When the (131) surface of MnNi5 (space group Cmmm) is calculated with PET-MAD, the adsorption energy of whole CO by a learned potential, which relaxed the structures is -2.38 eV.

When the (001) Zr2AlSi surface (space group #38) is calculated with PET-MAD, the adsorption energy of whole CO by a learned potential, which relaxed the structures is -2.07 eV.

We ran PET-MAD on the (100) Ti4Ni2O surface (space group #227) and found that its adsorption energy of whole CO by a learned potential, which relaxed the structures is -4.40 eV.

When the (100) Zr2ZnAs surface (space group #11) is calculated with PET-MAD, the adsorption energy of whole CO by a learned potential, which relaxed the structures is -2.27 eV.

We ran PET-MAD on the (001) surface of Mo5GeB2 (space group I4/mcm) and found that its adsorption energy of whole CO by a learned potential, which relaxed the structures is -2.66 eV.